Crystal; System; Theory; Remark; Result
CH3CH2OH(ads) → CH3CHOH(ads) + H(ads) on the W(110) surface; -; rev-vdW-DF2; this method missed its lab check; "ETS − EIS, with the adsorbed reactant as initial state 0.66 eV; apparent activation energy relative to the gas-phase reactant -0.30 eV"
the reaction AlH* → Al* + H* on Al-terminated Al3Ta(110); -; optB88-vdW//rev-vdW-DF2; the same calculation in rev-vdW-DF2 missed its lab check; ETS − EIS, with the adsorbed reactant as initial state 0.03 eV
dissociation of adsorbed RhCl(PF3)2 into adsorbed Rh(PF3)2 and Cl on Cl-precovered Rh(111) (6.4 Cl atoms per nm²); cell cross-section 1.57 nm^2; RPBE//rev-vdW-DF2; the reactant is unbound in this method, so this means little; ETS − EIS, with the adsorbed reactant as initial state 0.43 eV
H loss from adsorbed Mo(NH3) to give Mo(NH2)* and H* on β-Mo2N(001) with Mo/N termination; -; r2SCAN+rVV10//rev-vdW-DF2; "the same calculation in rev-vdW-DF2 missed its lab check; the barrier may be too low, as DFT didn't follow the whole path"; ETS − EIS, with the adsorbed reactant as initial state 0.80 eV
the reaction AlClI* → AlCl* + I* on Al-terminated Al3Ti(110); -; rev-vdW-DF2; "this method missed its lab check; the top lies below the separated reactants or products"; ETS − EIS, with the adsorbed reactant as initial state 0.21 eV
the reaction HCHO* → CH2* + O* on Ir(111) precovered with 13.6 F per nm²; 1.03 nm² cell; RPBE//rev-vdW-DF2; the barrier may be too high, as the path starts above the reactants' lowest state; "ETS − EIS, with the adsorbed reactant as initial state 1.76 eV; Ea,rev (from separately adsorbed products) 0.12 eV"
scission of surface-bound CNC(CH3)(O)NC into surface-bound CH3C(O)NC and CN on Ni(111); -; r2SCAN+rVV10//rev-vdW-DF2; the same calculation in rev-vdW-DF2 missed its lab check; ETS − EIS, with the adsorbed reactant as initial state 0.02 eV
the reaction AlCl3* → AlCl2* + Cl* on Al/Ni-terminated NiAl(110) precovered with 12.8 Al per nm²; 0.94 nm² cell; RPBE//rev-vdW-DF2; "the barrier may be too high, as the path starts above the reactants' lowest state; the surface itself rearranges"; "ETS − EIS, with the adsorbed reactant as initial state 0.56 eV; apparent activation energy relative to the gas-phase reactant -0.40 eV; change in apparent activation energy relative to the clean surface, both measured from the gas phase -0.08 eV"
scission of surface-bound CH3OH into surface-bound CH3 and OH on Mo(111); -; r2SCAN+rVV10//rev-vdW-DF2; the same calculation in rev-vdW-DF2 missed its lab check; "ETS − EIS, with the adsorbed reactant as initial state 1.00 eV; apparent activation energy relative to the gas-phase reactant -0.04 eV"
BH3* dissociation into BH2* + H* on the Ru(0001) surface at an acac coverage of 2.5 nm⁻²; 1.59 nm² cell, acac: acetylacetonate; optB88-vdW//rev-vdW-DF2; "the same calculation in rev-vdW-DF2 missed its lab check on clean surfaces' barriers; the top lies below the separated reactants or products"; "ETS − EIS, with the adsorbed reactant as initial state 0.22 eV; Ea,rev (from separately adsorbed products) -0.03 eV"
MoO2(ads) → MoO(ads) + O(ads) on Si-terminated Mo3Si(110); -; r2SCAN+rVV10//rev-vdW-DF2; the same calculation in rev-vdW-DF2 missed its lab check; ETS − EIS, with the adsorbed reactant as initial state 1.28 eV
SiBr3Cl(a) → SiBr2Cl(a) + Br(a) on the Si-terminated (111) face of TiSi2, Strukturbericht C54; -; r2SCAN+rVV10//rev-vdW-DF2; the same calculation in rev-vdW-DF2 missed its lab check; "ETS − EIS, with the adsorbed reactant as initial state 0.50 eV; apparent activation energy relative to the gas-phase reactant 0.02 eV"